DFT results

A sheet of Hf2SnS6 (space group C2/m) (2 layers) was studied in LDA, where its mean electron mass equals 0.44 m_e.
Within LDA, a (010) slab of Na2S (space group Pnma) (6.5 Å thick) is found to have a calculated band gap of 1.54 eV.
The point defect V_Hf (q = 0) (site 3 of 3) in Hf5ZrN6 (space group P-6m2) (48-atom cell, μi = μi(pure element)) was studied in PBE (remark: doubtful), where its defect formation energy equals 3.73 eV.
A neutral V vacancy (4-fold site) in VCoNiSi3 (space group R3m) (36-atom cell) was studied in PBEsol, where its density of states within about 0.4 eV of the Fermi level equals 0.340 states/eV per atom.
LiSbSe2 (space group Cm) was studied in PBEsol (remark: doubtful: it includes the strain energy of another functional's geometry), where its energy of formation equals -0.62 eV/atom.
The point defect N_O in corundum (Al2O3) (site fraction 1/24) was studied in PBEsol, where its substitution energy equals 5.56 eV.
Within MACE-MPA-0 (machine-learned potential), the point defect Se_Br in a sheet of Hf2N2IBr (site fraction 1/4) is found to have a substitution energy of 1.12 eV.
CsCl-type CsI (space group Pm-3m) was studied in PBE, where its energy of formation equals -1.65 eV/atom. When it is measured, the formation enthalpy is -83.91 kcal/mol (298 K).
Within r2SCAN, a (100) slab of Si5C3Ge2 (space group C2) (15.3 Å thick) is found to have an electron affinity of 4.32 eV.
Within PBE, the point defect V_Al (q = 0) in Zr2AlN (space group P63/mmc) (simulation box of 32 atoms) is found to have a mean outward shift of the defect site's first shell of neighbours of -0.015 Å and a largest shift of a host atom of 0.074 Å.
Within r2SCAN, Hf2SiGeO8 (space group P-1) (remark: doubtful: it includes the strain energy of another functional's geometry) is found to have an energy of formation of -3.03 eV/atom.
A (111) slab of δ-TiH2 (space group Fm-3m) (7.7 Å thick) was studied in r2SCAN, where its density of states within about 0.2 eV of the Fermi level equals 0.632 states/eV per atom.